Calculated properties

triclinic Bi3VO7 (bismuth vanadium oxide) (space group P-1, No. 2) by r²SCAN (on a learned potential's structures, which DFT didn't relax again where its forces were small, with any size correction from that potential's own relaxations) → diffusion barrier of interstitial copper along the most favourable path 0.526 eV